Calculated properties

Within r2SCAN, the (101) surface plane of La5Ag4Al [No. 123] (11.0 Å film) is found to have an E_vac − EF of 3.0 eV.
Within HSE06, the (010) surface plane of HT-TiPtGe [No. 62] (3.9 Å film) is found to have an E_vac − EF of 4.4 eV.